DFT results

compound  symmetry  case  theory  result  experiment
corundum-type titanium(III) oxide(0001)  R-3c  6.9 Å thick film  DFT-PBE  calculated band gap 0.00 eV  bulk Ti2O3 (corundum, R-3c): band gap = 0.2 eV (298 K)
TiZrBa2O6  P4mm  F dopant on an O site (next to 1 Ti), 1 of 24 replaced  DFT-PBEsol  lattice constant a 5.740 Å; lattice constant c 4.150 Å; mean distance from the doped site to its nearest neighbour 2.234 Å; change in volume per atom -0.067 %  -